Computed values

We ran LAK on ordered Zr0.5Ti0.5Si (Pmn2_1) and found that its average DOS within approximately ±0.2 eV of the Fermi level is 0.258 states/eV per atom.

When CoPtCu10 (C2/m) (pressure: 6 GPa) is calculated with HSE06 hybrid DFT, the net spin moment is 0.16 μB/atom.

We ran r2SCAN meta-GGA on BaLi2AgZn (I4mm) and found that its formation energy is -0.13 eV per atom.

When BeZnS2 (P-4m2) (+1.5% equibiaxial strain in (001)) is calculated with WC, the strain energy per atom is 2.653 meV per atom and the mean in-plane stress σ∥ (positive = tensile) is 1.768 GPa.